Computed values

Task: estimate the binary-encounter-Bethe (BEB) theory on G0W0 levels//ωB97X-D3(BJ) result for gaseous InF3(NCMe) (name: (acetonitrile)trifluoroindium) (remark: not checked against measurements).
Answer: total electron ionization cross section at 15 eV 0.512 Å², total electron ionization cross section at 20 eV 2.77 Å², total electron ionization cross section at 30 eV 6.87 Å², total electron ionization cross section at 50 eV 11.3 Å², total electron ionization cross section at 70 eV 13.0 Å² and total electron ionization cross section at 100 eV 13.6 Å²

Q: What does binary-encounter-Bethe (BEB) theory on G0W0 levels//ωB97X-D3(BJ) give for gaseous YF3 (name: yttrium trifluoride) (remark: not checked against measurements)?
A: The total electron ionization cross section at 15 eV is 0.216 Å², the total electron ionization cross section at 20 eV is 1.66 Å², the total electron ionization cross section at 30 eV is 3.79 Å², the total electron ionization cross section at 50 eV is 6.15 Å², the total electron ionization cross section at 70 eV is 7.19 Å² and the total electron ionization cross section at 100 eV is 7.64 Å².

Q: What does binary-encounter-Bethe (BEB) theory on G0W0 levels//ωB97X-D3(BJ) give for gaseous N2O (name: nitrous oxide) (remark: not checked against measurements)?
A: The total electron ionization cross section at 15 eV is 0.206 Å², the total electron ionization cross section at 20 eV is 0.789 Å², the total electron ionization cross section at 30 eV is 2.17 Å², the total electron ionization cross section at 50 eV is 3.60 Å², the total electron ionization cross section at 70 eV is 4.14 Å² and the total electron ionization cross section at 100 eV is 4.32 Å².

Task: estimate the binary-encounter-Bethe (BEB) theory on Hartree-Fock orbitals with an ωB97M-V threshold result for gaseous TaF2Cl3 (name: trichlorodifluorotantalum) (remark: not checked against measurements).
Answer: total electron ionization cross section at 15 eV 0.713 Å²

Q: What does binary-encounter-Bethe (BEB) theory on G0W0 levels//ωB97X-D3(BJ) give for gaseous ClF2 (name: chlorine difluoride) (remark: not checked against measurements)?
A: The total electron ionization cross section at 15 eV is 0.155 Å², the total electron ionization cross section at 20 eV is 1.01 Å², the total electron ionization cross section at 30 eV is 2.74 Å², the total electron ionization cross section at 50 eV is 4.60 Å², the total electron ionization cross section at 70 eV is 5.32 Å² and the total electron ionization cross section at 100 eV is 5.58 Å².

Task: estimate the binary-encounter-Bethe (BEB) theory on G0W0 levels//ωB97X-D3(BJ) result for gaseous Ga(CF3)3 (name: tris(trifluoromethyl)gallium) (remark: not checked against measurements).
Answer: total electron ionization cross section at 15 eV 0.292 Å², total electron ionization cross section at 20 eV 2.05 Å², total electron ionization cross section at 30 eV 7.12 Å², total electron ionization cross section at 50 eV 13.2 Å², total electron ionization cross section at 70 eV 15.9 Å² and total electron ionization cross section at 100 eV 17.3 Å²